Computed values

1. diamond cubic Si (Fd-3m), Zn on Si's site, charge -1, spin 1/2, about Cs symmetry, nucleus: Si with 4 Si at 2.35 to 2.36 Å, 5.98 Å from the atom with the most spin: HSE06 (remark: the isotropic part lacks core polarization) ²⁹Si isotropic hf coupling (Axx + Ayy + Azz)/3 -9.39 MHz, axial component b of the ²⁹Si hyperfine tensor (A∥ = a + 2b) -3.45 MHz
2. 4H-SiC (P63mc), B on Si's site next to interstitial O, 4H polytype, charge 0, spin 1/2, on the hexagonal site of Si, about C1 symmetry, nucleus: Si with 4 C at 1.82 to 1.89 Å, 1.82 Å from the atom with the most spin, mean of 2 alike: DD-PBE0 on HSE06 geometries (remark: the isotropic part lacks core polarization) ²⁹Si isotropic hf coupling (Axx + Ayy + Azz)/3 29.7 MHz, axial component b of the ²⁹Si hyperfine tensor (A∥ = a + 2b) 0.80 MHz